perovskite BaTiO3 with 1 Pb for Ba in 8 formula units, stress-free, space group R3m
functional: HSE06 on r2SCAN+rVV10 geometries
remark: not checked against measurements
computed Eg: 3.9 eV

wurtzite AlN (space group P63mc), Pd on Al's site, net spin 1 μB at charge -2 and 0 μB at charge -3
functional: HISS
remark: such values missed their lab check
emission bandwidth at 0 K for electron capture by a center of charge -2: 0.42 eV